DFT results

Q: What does r²SCAN+rVV10 give for the reaction N-H* + BCl3 → N-BCl2* + HCl (first ligand exchange) on NH2/H-terminated Si(100)-(2×1) (one of each per dimer, all NH2 on the same side of the dimer row) (in-plane supercell area of 1.18 nm²) (remark: this method missed its lab check on barriers)?
A: The E_act (adsorbed reactants → TS) is 0.35 eV, the saddle-point energy relative to the reactant asymptote is -1.13 eV, the reverse barrier (from an intermediate) is 0.40 eV and the overall barrier height including desorption, max(Ej − Ei) over all states i and later states j is 0.92 eV.

Q: What does rev-vdW-DF2//r²SCAN+rVV10 give for the ligand transfer F* + CCl4 → Cl* + CFCl3, which hands Cl to a top Zn atom (originally bonded to 4 F and 1 O) on fluorine-passivated wurtzite ZnO(10-10) with 11.9 fluorine atoms per nm² (surface area of 1.34 nm² per cell) (remark: r2SCAN+rVV10 missed its lab check on barriers; a higher saddle may lie on the way; the product has a lower form; the surface is metastable, as it has a lower form)?
A: The highest overall barrier between any state and a later state, with the desorption step counted is 0.58 eV.

Q: What does ωB97M-V/SMD//B3LYP-D4 give for the second transition state in the aqueous cleavage of the Si-C bond of Si(OH)3-CH2NH2 (a cluster model of a low-k film, as made or after a plasma) by OH⁻ (3 further explicit waters, etchant at 1 mol/L, associative path; at this point: Si-C breaks and H transfer)?
A: The Wiberg index of the scissile Si–C bond to the leaving group is 0.23, the q_IAO(central Si) is 1.82 e and the IAO charge q(C) of the leaving atom is -0.69 e.

Task: estimate the RPBE//rev-vdW-DF2 result for CH3CH2OH adsorbed on a (0001) ruthenium surface already carrying 1.9 ethylcyclopentadienyl ligands per square nanometer (in-plane cell area 1.59 nm²) (remark: the same calculation in rev-vdW-DF2 missed its lab check on clean surfaces).
Answer: adsorption energy E_ads (negative = bound) 0.59 eV

Task: estimate the transition-state theory on rev-vdW-DF2//r²SCAN+rVV10 result for the reaction GeH4 → GeH3* + H* (opening one of the surface's Si-Ge bonds) on H-terminated Si0.5Ge0.5(100)-(2×1) (one H per dimer atom) (1.22 nm² supercell, gas pressure 10 Pa) (remark: this method missed its lab check on sticking probabilities; one random arrangement of the alloy; with estimated vibrations).
Answer: log k (base 10, k in s⁻¹) for the surface reaction from the adsorbed state at 250 °C -5.6

Task: estimate the DFT-PBEsol result for polar orthorhombic (Pca21) ZrO2 with S on 3.12% of the anion sites (fully relaxed Zr32O62S2 supercell, single-domain, x_1 along the long axis and x_3 along P, with P referenced to fluorite) (remark: not checked against measurements).
Answer: piezoelectric stress constant e33 -1.60 C/m2, piezoelectric stress constant e31 -1.35 C/m2, piezoelectric stress constant e32 -1.79 C/m2, piezoelectric stress constant e15 -0.23 C/m2 and piezoelectric stress constant e24 0.75 C/m2

Task: estimate the transition-state theory on rev-vdW-DF2//r²SCAN+rVV10 result for the reaction [C4H10O3Si]H* + HfCl4 → [C4H10O3Si]HfCl3* + HCl at a full inhibitor layer of butyltrihydroxysilane (bound by Si(nBu)(OH)3 + NH2* → SiC4H11O3* + NH3; 3.4 per nm²), less one molecule per cell, on a-Si3N4 with an areal density of 4.3 per nm² for NH2 and 4.3 per nm² for NH (1.16 nm² supercell, gas pressure 10 Pa) (remark: not checked against measurements; its edge-sharing tetrahedra may be unusually reactive; no saddle was found; one patch of a glass that a learned potential made; the products lie above the transition state; the reference layer relaxed to a lower form; the slab has a lower form; with estimated vibrations).
Answer: decadic logarithm of the reaction probability per incident molecule at 250 °C 0.0

Task: estimate the DFT-PBEsol result for Mo on Si's site in MoSi2 [I4/mmm] (remark: it's magnetic in only some functionals).
Answer: on-site magnetic moment of the Mo point defect, component along the net moment of the supercell 0.00 μ_B